ScZn12 contact to AlN(000-1) by r2SCAN => interface energy 1.81 J/m2
CaSi on Si(110), with segregated B by r2SCAN => interface energy 0.61 J/m2
TaCr2 on c-BN(001) by r2SCAN => interface energy 4.08 J/m2
NbPt2 on ZnO(000-1) by r2SCAN => interface energy 0.72 J/m2
NbZn3 on 3C-SiC(001) by r2SCAN => interface energy 2.31 J/m2
Dy contact to 6H-SiC(0001) by r2SCAN => interface energy 0.59 J/m2
LuSi contact to Si(111) by r2SCAN => interface energy 0.97 J/m2
ZrRu contact to AlN(0001) by r2SCAN => interface energy 2.52 J/m2
Hf2Ga3 contact to AlN(0001) by r2SCAN => interface energy 2.09 J/m2
Pt3Sn on ZnO(0001) by r2SCAN => interface energy 1.10 J/m2
Hf2Si contact to ZnO(10-10) by r2SCAN => interface energy -3.39 J/m2
RhAs contact to Si(110) by r2SCAN => interface energy 0.08 J/m2
YIn3 on BAs(001) by r2SCAN => interface energy 0.23 J/m2
AuAl2 contact to Ga2AsSb(110) by r2SCAN => interface energy 0.76 J/m2
AuCu3 contact to AlN(10-10) by r2SCAN => interface energy 2.19 J/m2
ScAg contact to 6H-SiC(000-1) by r2SCAN => interface energy 0.96 J/m2